Simulation summary

Task: estimate the r²SCAN result for orthorhombic Rb2SiAs2 [Ibam].
Answer: strain at the best simple match to Si(111) 5.3 %

Task: estimate the r²SCAN result for orthorhombic aluminum tantalate (AlTaO4) [Pbcn].
Answer: strain at the best simple match to Si(111) 13.9 %